Simulation summary

We ran HSE06 on BaNa₂SiSe₄ (I4̄2m) and found that its theoretical E_g (direct) is 3.173 eV.